Formula  Symmetry  Case  Method  Remark  Result
YScZn$_{4}$  C2/m  -  PET-OMat-S (machine-learned potential)  without LO-TO splitting  highest optical phonon frequency at Γ 207 1/cm
ordered Ga$_{0.5}$Al$_{0.5}$P$_{0.75}$As$_{0.25}$  P3m1  -  PBEsol  -  theoretical band gap 1.10 eV
MgZn3Se3Te  P3m1  +1% biaxial strain in the (11-20) plane  DD-r2SCANH  -  theoretical direct band gap 1.849 eV
Mn6Bi3SeS2  C2/m  -  HSEsol  -  average DOS within approximately ±0.4 eV of the Fermi level 0.202 states/eV per atom; electron spin polarization in an energy window around E$_{F}$ 4.94 %; largest local magnetic moment (spin contribution) 4.531 Bohr magnetons; formation energy referenced to the R$\bar{3}$m phases of Mn$_{2}$BiS and Mn$_{2}$BiSe 2.347 meV per atom
Ca2Mg2Au4AlGa  C222  -4.5% biaxial strain in the (010) plane  LDA  -  theoretical band gap 0.00 eV
Fr3Cs3H2Cl4  C2/m  -  HSE06  -  theoretical band gap 3.86 eV
PbBrI  R$\bar{3}$m  -  PET-OMAD-S+D3(BJ) (machine-learned potential)  without LO-TO splitting  highest optical phonon frequency at Γ 135 1/cm
Ba$_{2}$AuP  R3m  -  r2SCAN  without LO-TO splitting  highest optical phonon frequency at Γ 205 1/cm
ordered ZrTe$_{0.5}$Se$_{0.5}$  Imma  -  HISS  -  volume 24.7 Å³/atom
Y$_{4}$Ga$_{2}$Al  R$\bar{3}$m  on the lattice of Ca4Ga2Al  PBEsol  doubtful  ρ$_{ab}$ (phonon-limited, 300 K) 232.5 μΩ-cm; phonon contribution to the c-axis resistivity at 300 K 163.7 μΩ-cm; electron-phonon coupling strength λ 0.599; 300 K electron mean free path 1.634 nm
GaAl2N3  Imm2  at 12 GPa  r2SCAN  -  lowest zone-center optical phonon frequency (negative if imaginary) 225.4 1/cm; κ$_{l}$,avg (300 K) 152.0 W/mK; isotopically pure lattice thermal conductivity κ$_{pure}$ at 300 K, averaged over x, y and z 161.7 W/mK
KRhF6  R-3  at 20 GPa  LDA  -  average DOS within approximately ±0.2 eV of the Fermi level 0.620 states/eV per atom; electron spin polarization in an energy window around E$_{F}$ -91.76 %; largest local magnetic moment (spin contribution) 1.058 Bohr magnetons
gallium arsenide (GaAs)  P4/nmm  -  rVV10  -  lowest zone-center optical phonon frequency (negative if imaginary) 61.80 1/cm
Hf$_{3}$ON  R3m  -  MACE-MPA-0 (machine-learned potential)  without LO-TO splitting  highest optical phonon frequency at Γ 432 1/cm
CuInSiO$_{4}$  Imma  -  PBEsol+D3(BJ)  doubtful: the gap is so narrow that the bands may be inverted  electron effective mass m* 0.71 m0
ordered Cd$_{0.4}$Zn$_{0.6}$Te  I$\bar{4}$m2  -  rVV10  -  ΔE$_{f}$ -0.40 eV per atom